First-principles data

| Compound | Symmetry | System | Theory | Remark | Result |
|---|---|---|---|---|---|
| Al | Fm-3m | He trapped at a vacancy, He next to 12 Al | DFT (r2SCAN) | not checked against measurements | E_b of interstitial He to the vacancy (no ZPE, E_b > 0 for attraction) 2.70 eV; interstitial He–vacancy binding energy including zero-point energy (positive = attractive) 2.71 eV |
| cubic IrAl | #221 | bound He–vacancy pair, with the vacancy on the Ir site,, 8 Al and 6 Ir around the helium atom | PBEsol on rescaled r2SCAN geometries | not checked against measurements; the real crystal is probably full of vacancies, unlike this ideal one | E_b of interstitial He to the vacancy (no ZPE, E_b > 0 for attraction) 4.25 eV; He–vacancy binding energy (relative to interstitial He, positive for attraction, with r2SCAN ZPE correction) 4.28 eV |